Simulation summary

KAgZn2F6 in P4/mmm; GGA-PBEsol; electron effective mass m* 0.49 mₑ
CoPtZnO4 in Imma; GGA-PBEsol; volumetric mass density 8.329 g/cm^3; mean nearest-neighbour distance 1.997 angstrom; unit-cell parameter a 5.687 angstrom; b lattice parameter 6.171 angstrom; average distance from the Pt site to its 6 nearest neighbors 2.029 angstrom
Zr2VS4Se2 in P3m1; r2SCAN+rVV10; net magnetic moment μ 0.1 μB/atom
MnFe8Pd2Ni in Pmm2; GGA-PBEsol (remark: doubtful); volume per atom 12 A^3/atom
FePt3Pd3 in Cm; EAM (force field) (remark: without LO-TO splitting); highest phonon wavenumber at q = 0 (without LO–TO splitting) 224 cm⁻¹
ScTiCoIn in P4mm; PBEsol+SOC; mean density of states in a window of roughly ±0.2 eV centred on E_F 1.084 states/eV per atom
TaRe3S5Te3 in Pm; MS-B86bl; mean density of states in a window of roughly ±0.4 eV centred on E_F 0.264 states/eV per atom
AgCoCl3 in Cmc21; PBEsol+DMFT; largest local d moment surviving at long times in the paramagnet 2.876 μB; largest unscreened (instantaneous) d-shell local moment 2.899 μB